Simulation summary

At the r2SCAN+rVV10 level, a (03-1)-oriented surface of triclinic SnGa5Sb3Te [No. 1] shows a surface energy of 0.7 J/m^2.

According to r2SCAN, the (031) surface of Bi2WO6 [Aea2] has a surface energy of 0.7 J/m^2.

According to r2SCAN, a (010)-oriented surface of orthorhombic In2IrPr [No. 63] has a surface energy of 0.9 J/m^2.

At the r2SCAN level, a (110)-oriented surface of tetragonal GaBe2CuTe4 [No. 121] shows a surface energy of 0.4 J/m^2.

According to r2SCAN, the (101) surface of Zr4N5 [C2/m] has a surface energy of 1.4 J/m^2.

According to r2SCAN, a (010)-oriented surface of orthorhombic SnCa2O4 [No. 55] has a surface energy of 1.4 J/m^2.

At the r2SCAN level, a (10-12)-oriented surface of hexagonal SnTi3N2 [No. 194] shows a surface energy of 1.3 J/m^2.

At the r2SCAN+rVV10 level, the (100) surface of HfZr2N4 [Pnma] shows a surface energy of 2.0 J/m^2.